First-principles data

| compound | space group | method | remark | E_f [eV per atom] |
|---|---|---|---|---|
| Mg2BN2Cl | C2/c, no. 15 | r²SCAN | - | -1.4 |
| gallium scandium aluminum nitride (GaSc2Al2N5) | C2, no. 5 | LDA | doubtful: it includes the strain energy of another functional's geometry | -1.5 |
| zirconium platinum germanide (ZrPtGe) | P6_3mc, no. 186 | HSE06 | - | -1.1 |
| ordered AlAs0.625Sb0.375 | R3m, no. 160 | PBEsol | - | -0.3 |
| Cd4Te3S | P-43m | r²SCAN | - | -0.6 |
| ordered Hf0.5Zr0.5Rh3 | P4/mmm, no. 123 | PET-OMat-S (machine-learned potential) | - | -0.7 |
| Hf-Zr-Zn-Ga compound HfZrZnGa | I-4m2, no. 119 | r²SCAN | - | -0.4 |
| KNaZnTe2 | I-4m2 | HSE06 | - | -0.8 |
| RhCu2Ga | P4/mmm | AM05 | - | -0.3 |
| yttrium nickel phosphide (Y2NiP) | Amm2, no. 38 | r²SCAN | - | -1.1 |
| thallium tin selenide (TlSnSe3) | P-31m, no. 162 | HSE06+D3(BJ) | doubtful: it includes the strain energy of another functional's geometry | -0.2 |
| MoSi5C6 | P3m1, no. 156 | PET-OMAD-S (machine-learned potential) | - | -0.1 |
| ruthenium silicide (Ru2Si3) | I4/mmm, no. 139 | r²SCAN | - | -0.4 |
| ordered SnS0.4Se0.6 | R-3m, no. 166 | TM | doubtful: it includes the strain energy of another functional's geometry | -0.5 |
| Ga3SbTe2 | P-3m1, no. 164 | r²SCAN | - | -0.1 |
| francium potassium chloride (Fr2K3Cl5) | C2/m, no. 12 | HSE06 | - | -2.0 |